First-principles data

crystal & system & theory & remark & ΔE_vac (P+ surface minus P− surface) [eV] \\
\hline
freestanding Hf₀.₅Zr₀.₅O₂ membrane with (001) faces and 4 cation layers, derived from the polar oIII polymorph (Pca2_1) & 2 H₂O adsorbed for every 26 Å² of each face, alternately stacked Hf and Zr planes, polar direction parallel to c & PBEsol on r²SCAN+rVV10 geometries & not checked against measurements; it may have no barrier to the lower form; sensitive to the arrangement of H; only metastable & -0.44 \\